Computed values

Compound, Symmetry, Case, Method, Remark, Result
actinium(III) chloride, P6₃/m, V_{Cl} center, DD-RSH-CAM, -, E(+/0) - E_VBM 5.92 eV; E_CBM - E(+/0) 2.03 eV; E(0/-) - E_VBM 6.83 eV; E_CBM - E(0/-) 1.12 eV
lithium hexachloroniobate, R3̄, Ti_{Nb} center, DD-RSH-CAM, "The perfect crystal gains by a distortion that a defect or a carrier set off in another calculation, so it is probably unstable at 0 K, and these numbers are for the undistorted form", E(+/-) - E_VBM 1.76 eV; E_CBM - E(+/-) 2.51 eV
BrI₂In, P1, -, r2SCAN+rVV10, -, exfoliation energy 11.7 meV/Å²; layer exfoliation energy (ΔE_exf) 64 meV per atom; ΔV_vac across the monolayer 0.20 eV
Ba₂MnO₆Te, Fm3̄m, -, r2SCAN+U, -, Te–O nearest-neighbor distance 1.94 Å; Mn–O nearest-neighbor distance 2.17 Å; Ba–O nearest-neighbor distance 2.91 Å
ordered Mg₀.₂₅Zn₀.₇₅O, Pmn2₁, "V_{O}× center, 4b lattice site, (x, y, z) = (0.25, 0.33, 0.12), O-rich chemical potential limit", DFT-r2SCAN, -, defect formation energy without geometry optimisation 4.95 eV; total magnetic moment change ΔM 0.0 μ_B
Lu₃Al₅O₁₂ garnet, -, "Cl_{O} center, at the allowed chemical potentials that minimize its formation energy", r2SCAN with HSE06 band edges, -, energy of formation for net charge +1 with the electron chemical potential at the VBM -1.51 eV; energy of formation for net charge -1 with the electron chemical potential at the VBM 10.59 eV
(110)-oriented In₂P₄SnZn surface, I4̄2m, "outermost layer P, subsurface 2 In, from the bulk band edges", DFT-r2SCAN, -, E_vac − E_CBM 4.19 eV
Bi3B5O12, Pnma, -, r2SCAN+rVV10 with HSE06 band edges, -, p-type doping limit above the VBM 1.11 eV; n-type doping limit (E_CBM − EF) 1.86 eV
CaB4S7, Pmn21, Ca vacancy, r2SCAN with HSE06 band edges, -, E(2+/-) - E_VBM 0.84 eV; E_CBM - E(2+/-) 2.93 eV; E(-/2-) - E_VBM 1.13 eV; E_CBM - E(-/2-) 2.65 eV
Co₄Pt₅, I4/mmm, isolated Cu solute atom, DFT-r2SCAN, it replaces Co; with a chemical potential of -0.1 eV for the replaced atom, ΔH_sol (elemental solute reference) -0.12 eV
(010)-oriented ordered CdTe₀.₇₅Se₀.₂₅ surface, Pmm2, "outermost layer CdSe, subsurface CdTe, from the bulk band edges", DFT-HSE06, -, ionization energy 5.76 eV
(111)-oriented Si₆Tc₇U₄ surface, Im3̄m, "outermost layer Tc, subsurface 3 Si", DFT-r2SCAN, -, E_vac − EF 3.97 eV
Be2GeSiP4, I-4, "neutral P vacancy, P-rich", DFT-r2SCAN, -, defect formation energy without geometry optimisation 3.70 eV; total magnetic moment change ΔM 1 μ_B
monoclinic yttrium sesquioxide, C2/m, Yᵢ center, r2SCAN with HSE06 band edges, -, "zero-phonon energy for hole capture at a centre of charge +2 4.51 eV; relaxation energy for hole capture in charge state +2 0.71 eV; ⟨ħω⟩ (h⁺ capture, initial q = +2) 64 meV; lower bound on the HR factor for hole capture at charge +2 11.1; crossing-point barrier for nonradiative multiphonon hole capture by the center in charge state +2 5.09 eV; PL peak position for radiative hole capture by the +2 charge state 3.80 eV"
Ca6Sb3P, P21/c, "(010) surface, ending in Ca over Ca and CaSb, from the bulk band edges", DFT-HSE06, -, E_vac − E_CBM 1.65 eV
stannite CuGaSe₄Zn₂, -, "V_{Ga} center, at the allowed chemical potentials that minimize its formation energy", r2SCAN with HSE06 band edges, further charges may be stable, energy of formation for net charge +3 with the electron chemical potential at the VBM 2.55 eV; energy of formation for net charge +2 with the electron chemical potential at the VBM 2.31 eV; energy of formation for net charge +1 with the electron chemical potential at the VBM 2.57 eV; energy of formation for net charge -1 with the electron chemical potential at the VBM 3.04 eV; energy of formation for net charge -3 with the electron chemical potential at the VBM 4.87 eV
(111)-oriented A15 AlMo₃ surface, Pm3̄n, "outermost layer half a layer of Al, subsurface 3 Mo", DFT-r2SCAN, -, direction-averaged surface stress (tensile positive) 2.2 N/m
(001)-oriented Ga₆LaPd surface, P4/mmm, "outermost layer half a layer of La, subsurface Ga", DFT-r2SCAN, -, surface energy γ 1.16 J m⁻²
magnesium germanium diarsenide, I4̄2d, Ge_{As} center, DFT-HSE06, -, zero-phonon line (ZPL) for electron capture at q = 0 0.83 eV; relaxation energy for electron capture in charge state 0 0.23 eV; mean energy of the phonons coupled to electron capture by a center of charge 0 28 meV; Huang–Rhys factor (lower bound) for electron capture in the 0 charge state 8.3; classical ΔEb for nonradiative electron capture at charge 0 0.39 eV; luminescence band maximum for radiative capture of an electron by the defect with charge 0 0.60 eV
monoclinic RbTaO3, C2/m, "V on Ta's site, site 4i at 0.26 0 0.7", r2SCAN with HSE06 band edges, further charges may be stable, full width at half maximum of the emission band at 300 K for hole capture at charge -1 0.70 eV
Fe2AlB2, Cmmm, dilute Nb solute, DFT-r2SCAN, it replaces Fe, enthalpy of dissolution per solute atom at saturation 1.83 eV; misfit volume ΔV 7.7 Å³ per solute atom; solute magnetic moment -0.1 μ_B
olivine-type Mg2SiS4, Pnma, Mg on Si's site, DFT-HSE06, further charges may be stable, E(4+/2+) - E_VBM 0.17 eV; E_CBM - E(4+/2+) 3.86 eV; E(2+/0) - E_VBM 0.99 eV; E_CBM - E(2+/0) 3.04 eV; E(0/2-) - E_VBM 1.16 eV; E_CBM - E(0/2-) 2.87 eV
BaCo₀.₂₅Mg₀.₇₅F₄, Cmc2₁, randomly substituted solid solution, r2SCAN+U, -, formation energy from the elements -3.85 eV per atom
N₃NbSr₂, C2/c, V_{Nb} center, r2SCAN with HSE06 band edges, -, E(3+/+) - E_VBM 0.96 eV; E_CBM - E(3+/+) 2.40 eV; E(+/0) - E_VBM 1.66 eV; E_CBM - E(+/0) 1.70 eV; E(0/-) - E_VBM 2.40 eV; E_CBM - E(0/-) 0.96 eV